* bare Cu(111) surface, Br atom (bonded to B, and to Cu of the surface; one of 3 alike) of intact adsorbed BBr3, θ = 1.14 nm⁻²: r²SCAN+rVV10 (remark: at best metastable, as a reacted form is lower) bond length Br-B 2.07 Å, bond length Br-Cu (to the surface) 2.55 Å, height above the adsorbate-free surface's top heavy atom 2.6 Å